First-principles data

| crystal | space group | system | method | result |
|---|---|---|---|---|
| monoclinic Tl2PmYSe4 | #10 | - | r2SCAN+rVV10 | Vzz at the Y nucleus 0.78 ×10²¹ V/m²; asymmetry parameter of the electric field gradient at Y 0.33 |
| hexagonal Ni2Sn3 | #194 | tin-119 Mössbauer spectra | r²SCAN | ⟨δ⟩ relative to CaSnO3 or SnO2 1.90 mm/s |
| orthorhombic MgZr5Ru6 | #71 | - | r²SCAN | interband ε2 at 0.5 eV 28; interband ε2 at 0.75 eV 22; interband ε2 at 1 eV 17; interband ε2 at 1.25 eV 18; interband ε2 at 1.5 eV 28; interband ε2 at 2 eV 20 |
| tetragonal Sr5Zn | #123 | - | r²SCAN | shear modulus of elasticity 9.1 GPa; modulus of elasticity in tension 22.7 GPa; Poisson ratio 0.25; theoretical density 2.99 g/cm^3; incompressibility K 15.1 GPa; Ranganathan–Ostoja-Starzewski anisotropy index 0.79 |
| orthorhombic CaCo(AsO4)(OH) | #19 | - | HSE06 | calculated direct band gap 4.03 eV |
| orthorhombic AgZn6Ga2 | #71 | - | r²SCAN | elastic modulus c11 152 GPa; elastic modulus c12 62.3 GPa; elastic modulus c13 46.4 GPa; elastic modulus c22 154 GPa; elastic modulus c23 60.1 GPa; elastic modulus c33 77.7 GPa |
| LaPd2As2 | I4/mmm | - | r²SCAN | mean net atomic charge of La from Bader analysis 1.62 e; mean net atomic charge of Pd from Bader analysis -0.35 e; mean net atomic charge of As from Bader analysis -0.46 e |
| tetragonal LiCoGaF6 | #102 | - | HSE06 | calculated E_gap 5.29 eV |
| rhombohedral InCrO3 | #148 | - | r2SCAN+U | E_form -2.12 eV per atom |
| hexagonal Mn4InSnC2 | #187 | - | r²SCAN | Vzz at the C nucleus 0.49 ×10²¹ V/m²; asymmetry parameter of the electric field gradient at C 0.00 |
| ZrCrMn | Imma | - | r²SCAN | Vzz at the Zr nucleus 0.21 ×10²¹ V/m²; asymmetry parameter of the electric field gradient at Zr 0.53; size of the Zr NMR quadrupolar coupling CQ 0.880 MHz; frequency of the uppermost Zr NQR line 0.252 MHz; Vzz at the Cr nucleus -1.58 ×10²¹ V/m²; asymmetry parameter of the electric field gradient at Cr 0.12 |
| orthorhombic SrIrIn2Ga2 | #51 | - | r²SCAN | unscreened plasma energy of the conduction electrons 3.45 eV; unscreened plasma energy (minimum over polarisation directions) 3.01 eV; first (lowest) plasmon energy 13.17 eV; αs (opaque sample) 46 %; visible light transmittance of a 10 nm film 14 %; spectral extent of optical hyperbolicity 0.00 eV |
| Tl3SrCd2F9 | P-3m1 | - | r²SCAN | minimum cadmium–fluorine bond distance d_min 2.17 Å; minimum strontium–fluorine bond distance d_min 2.37 Å; minimum thallium–fluorine bond distance d_min 2.83 Å |
| monoclinic Cs2SiSeS2 | #12 | - | r2SCAN+rVV10 shifted to the HSE06 gap | direct-transition absorption onset at α = 1 × 10⁴ cm⁻¹ 4.13 eV; calculated optical absorption onset relative to Eg 0.36 eV; direct-transition absorption onset at α = 10 × 10⁴ cm⁻¹ 4.53 eV; α_dir(589 nm) 0.00 per μm; photovoltaic efficiency limit of a 0.5 μm film from direct optical transitions 0.0 % |
| LaCo2Zn3 | Pmma | - | r²SCAN | partial DOS of La 5d states at EF per eV and La atom 0.67; partial DOS of La 4f states at EF per eV and La atom 0.077; partial DOS of Co 3d states at EF per eV and Co atom 0.63; partial DOS of Zn 3d states at EF per eV and Zn atom 0.011 |
| monoclinic LiY2OsO6 | #14 | - | r2SCAN shifted to the HSE06 gap | n(589 nm) at 5° from c 2.22; refractive index at 589 nm for light polarized at 36° to a 2.28; refractive index at 589 nm in a direction 16° from the b axis 2.38 |
| AgGaGeS4 | P1 | - | r²SCAN | E_form -0.52 eV per atom |
| orthorhombic C3H9N3O2 | #19 | - | HSE06 | calculated E_gap 6.35 eV |
| orthorhombic Pd3Pt4 | #71 | - | r²SCAN | saturation magnetization 0.29 T; spin polarisation P(EF) -31 % |
| orthorhombic CsK2AgCl4 | #63 | - | r2SCAN+rVV10 shifted to the HSE06 gap | refractive index n (λ → ∞) 1.63; electronic part of the relative permittivity (εel) 2.65; real refractive index (589 nm) 1.65; long-wavelength Δn 0.021; birefringence at 589 nm 0.024; Abbe number 42 |
| tetragonal Ca8As5I | #82 | - | r2SCAN+rVV10 shifted to the HSE06 gap | calculated optical absorption onset relative to Eg 0.21 eV; direct-transition absorption onset at α = 10 × 10⁴ cm⁻¹ 2.66 eV; α_dir(589 nm) 0.00 per μm; photovoltaic efficiency limit of a 0.5 μm film from direct optical transitions 12.7 % |
| tetragonal Fe3Pt | #139 | - | r²SCAN | Pt-projected spin moment magnitude from a calculation with spin-orbit coupling 0.44 μB; net μ_spin (SOC) 9.25 μB per formula unit |
| PtSnS3 | Pnma | - | r2SCAN+rVV10 | Fermi-level density of states g(EF) in the presence of SOC 0.06 per eV per atom |
| NiCu4Zn4 | I4/mmm | - | r²SCAN | average QTAIM atomic volume of Ni 12.5 Å^3; average QTAIM atomic volume of Cu 12.2 Å^3; average QTAIM atomic volume of Zn 12.0 Å^3 |